crystal & symmetry & functional & resistivity from phonons at 300 K (in the basal plane) [μΩ cm] & resistivity from phonons at 300 K (along c) [μΩ cm] & electron-phonon coupling constant λ & electrons' mean free path at 300 K [nm] \\
\hline
Ba-Zn-Ni-Ga compound BaZnNiGa & R3m, rhombohedral & r2SCAN & 24.50 & 136.4 & 0.525 & 5.353 \\
TaMoN$_2$ (tantalum molybdenum nitride) & P321, trigonal & r2SCAN & 170.7 & 109.8 & 0.957 & 1.528 \\
HfTiInAl & P4mm & r2SCAN & 15.53 & 70.00 & 0.332 & 6.117 \\
RuIr2Cu & P4/mmm & r2SCAN & 9.988 & 13.14 & 0.494 & 6.268 \\